Computed values

Crystal  System  Functional  Remark  Ionisation energy (mean of both faces) [eV]  Depth of the conduction band minimum below the vacuum level, averaged over both faces [eV]  Calculated band-gap energy (counting any surface states) [eV]
unsupported (010) nanosheet comprising 2 cationic layers of orthorhombic Pca21-Hf₀.₅Zr₀.₅O₂  polar axis c, Hf and Zr in alternate planes, in-plane lattice relaxed, with areas as cut, bare  HSE06 on r2SCAN+rVV10 geometries  not checked against measurements; the film left that phase as it relaxed, and what it became depends on the search; the k-mesh can miss a band edge  9.43  2.96  6.47